Simulation summary

PBEsol on HSE06 geometries run on zinc-blende GaP (F-43m), Pt-for-Ga substitution, charge +1, spin 1, about Cs symmetry, nucleus: P with 1 Pt at 2.32 Å and 3 Ga at 2.37 to 2.41 Å, 2.32 Å from the atom with the most spin, mean of 2 alike (remark: the ground state is unsure; the isotropic part lacks core polarization; in a test radical the isotropic part was over 25% off the all-electron value) finished: isotropic ³¹P hyperfine coupling a = 50.9 MHz, axial ³¹P hyperfine coupling b (A∥ = a + 2b) = 24.0 MHz
r2SCAN on HSE06 geometries run on ZB InP, Si-for-In substitution neighboring H in an interstitial position, charge +1, spin 1/2, about C3v symmetry, nucleus: P with 1 Si at 2.27 Å and 3 In at 2.60 to 2.64 Å, 4.43 Å from the atom with the most spin, mean of 3 alike (remark: this charge is never the stable one; the isotropic part lacks core polarization) finished: isotropic ³¹P hyperfine coupling a = 36.7 MHz, axial ³¹P hyperfine coupling b (A∥ = a + 2b) = 10.5 MHz